- Sr3Fe2GaO9 [No. 164]: r2SCAN+U calculated band gap 0.00 eV
- Mn2FeF8 [I-42m]: r2SCAN+U field gradient Vzz (Mn) -2.55 ×10²¹ V/m², field gradient's asymmetry (Mn) 0.82, quadrupole coupling size (Mn) 20.4 MHz, highest NQR line (Mn) 5.55 MHz, field gradient Vzz (Fe) 9.27 ×10²¹ V/m², field gradient's asymmetry (Fe) 0.00
- Hf2CrIn [P4/mmm]: r2SCAN net moment 0.00 μB per atom
- K4VF6 [No. 167]: r2SCAN+U electron mass (in the ab plane) 0.59 m_e, electron mass (along c) 0.61 m_e